First-principles data

crystal, system, functional, remark, result
H_O (one H on an O site) in amorphous InGaZnO4, "charge state +1, H bonded to Ga (1.63 Å) and In (2.13 Å), closest O 2.70 Å away from H", r²SCAN, a learned potential made the glass; this method's wavenumbers just missed their lab check, ω_max of H (harmonic) 1639 1/cm; Bader charge on H -0.46 e
ALD surface step Si2H6* + F* → SiH3SiH2* + HF* on Mo(110) with 10.7 nm⁻² of preadsorbed F, 1.12 nm² surface supercell, RPBE//rev-vdW-DF2, "an adsorbed state may be short-lived; the layer rearranges into a higher form than its reference, and a lower one may exist; the layer has a lower arrangement that the search missed", reverse reaction barrier with respect to separately adsorbed products 2.08 eV
a Si dangling bond (backed by three C) near the interface of Al2O3 on 4H-SiC(0001), "0.8 Å into the 4H-SiC from interface 1, the Si face, (0001), of 4H-SiC against Al2O3, total charge 0, reaction: Si• + H2O → Si-OH + H", HISS + transition-state theory with a kT/h prefactor, "one path at one site in one model; an end point may not be fully relaxed; more than one step, with one saddle converged; not checked against measurements", "common logarithm of the forward rate coefficient in s⁻¹, with zero-point correction, at 125 °C 7.1; common logarithm of the forward rate coefficient in s⁻¹, with zero-point correction, at 400 °C 9.7"
gas-phase reaction Ta(NEtMe)5 → Ta(NHMe)(NEtMe)4 + C2H4, -, ωB97M(2)//PBE0-D3(BJ), not checked against measurements, reaction enthalpy at 298 K 75.8 kJ mol⁻¹
"vacancy-compensated Sc-doped Pca2₁ HfO2, Sc on 6.25% of cation sites and vacancies on 1.56% of O sites", "(111) film, -3% biaxial strain, Hf30Sc2O63 SQS cell, single domain, axis 1 = long axis, axis 3 ∥ P (fluorite reference)", r²SCAN, not checked against measurements, "d33,eff of a clamped film along the film normal -3.09 pm/V"
"vacancy-compensated Al-doped Pca2₁ HfO2, Al on 6.25% of cation sites and vacancies on 1.56% of O sites", "(001) film, -3% biaxial strain, Hf30Al2O63 SQS cell, single domain, axis 1 = long axis, axis 3 ∥ P (fluorite reference)", r²SCAN+rVV10, not checked against measurements, 33 component of the piezoelectric stress tensor e -0.08 C/m2; 31 component of the piezoelectric stress tensor e -0.02 C/m2; 32 component of the piezoelectric stress tensor e -1.52 C/m2; 15 component of the piezoelectric stress tensor e 0.18 C/m2; 24 component of the piezoelectric stress tensor e 1.06 C/m2
HI on Si(111) terminated by one H atom per surface Si atom, 0.87 intact molecules per nm², RPBE-D3//r²SCAN+rVV10, not checked against measurements, E_ads (negative for stable adsorption) -0.16 eV
bare W(110) slab, "reaction Si(nBu)(OH)3 → C4H11O3Si* + H* (by O-H scission; Si(nBu)(OH)3 = butyltrihydroxysilane), 1.13 nm² surface unit cell", RPBE//r²SCAN+rVV10, not checked against measurements, "energy change from isolated reactants to adsorbed products, surface annealed -1.40 eV"